Calculated properties

With r2SCAN meta-GGA, we obtain for the (001) surface of layered perovskite Sr2RuO4 (space group I4/mmm) a surface energy of 0.8 J/m2.
Calculations on the neutral oxygen vacancy (VO) in tetragonal ScLiO₂ (space group I4₁/amd, No. 141) with r2SCAN meta-GGA yield a change of the net moment by a vacancy of 0.00 μB.